1. hcp elemental rhodium: r²SCAN frequency of the lowest Γ-point optical mode (negative values denote imaginary frequencies) 152.5 cm^-1
2. α-Ti (P63/mmc), +0.5% uniaxial strain along [1-100]: LDA frequency of the lowest Γ-point optical mode (negative values denote imaginary frequencies) 107.0 cm^-1
3. ReSSe (P-3m1): PBE+D3(BJ) frequency of the lowest Γ-point optical mode (negative values denote imaginary frequencies) 24.66 cm^-1
4. Fe3Pb2 (R-3m): EAM (force field) frequency of the lowest Γ-point optical mode (negative values denote imaginary frequencies) 57.78 cm^-1
5. In6SbAs2P3 (P31m), (0001) plane strained biaxially by +1%: GGA-PBE frequency of the lowest Γ-point optical mode (negative values denote imaginary frequencies) 43.19 cm^-1
6. HfZrS2Se2 (P-3m1), (0001) plane strained biaxially by -2%: PET-OMAD-S+D3(BJ) (machine-learned potential) frequency of the lowest Γ-point optical mode (negative values denote imaginary frequencies) 36.35 cm^-1
7. ordered Si0.5Ge0.25Sn0.25 (R3m): r²SCAN frequency of the lowest Γ-point optical mode (negative values denote imaginary frequencies) 65.65 cm^-1
8. ScBi2FeO6 (R3), -1.5% strain applied along the [0001] axis: PET-OMat-S (machine-learned potential) (remark: not the ground state) frequency of the lowest Γ-point optical mode (negative values denote imaginary frequencies) 82.45 cm^-1
9. Ca4InBi (P4mm): GGA-PBE frequency of the lowest Γ-point optical mode (negative values denote imaginary frequencies) 54.02 cm^-1
10. GeS (germanium(II) sulfide), isolated sheet: GGA-PBEsol frequency of the lowest Γ-point optical mode (negative values denote imaginary frequencies) 81.28 cm^-1
11. Ni3Zn4 (C2/m): MACE-MPA-0 (machine-learned potential) frequency of the lowest Γ-point optical mode (negative values denote imaginary frequencies) 60.72 cm^-1
12. InBNAs (P3m1): LDA frequency of the lowest Γ-point optical mode (negative values denote imaginary frequencies) 94.98 cm^-1